According to QSGW with the vertex, Cd4TeSe3 (Pmm2, orthorhombic) has a vertex-corrected QSGW band gap of 1.72 eV and a minimum direct band gap from QSGW with vertex corrections of 1.72 eV.
At the QSGW with the vertex level, PtN2 (Pa-3) shows a vertex-corrected QSGW band gap of 2.36 eV and a minimum direct band gap from QSGW with vertex corrections of 2.70 eV.
At the QSGW with the vertex level, HgCd3Te4 (I-42m) shows a vertex-corrected QSGW band gap of 1.40 eV and a minimum direct band gap from QSGW with vertex corrections of 1.40 eV. Experiment gives Cd0.75Hg0.25Te (alloy, F-43m) an optical gap of 1.03 eV (film, electrodeposited, annealed at 300 C, optical absorption).
At the QSGW with the vertex level, Ag2HgSiSe3S (Cm, monoclinic) shows a vertex-corrected QSGW band gap of 1.52 eV and a minimum direct band gap from QSGW with vertex corrections of 1.56 eV.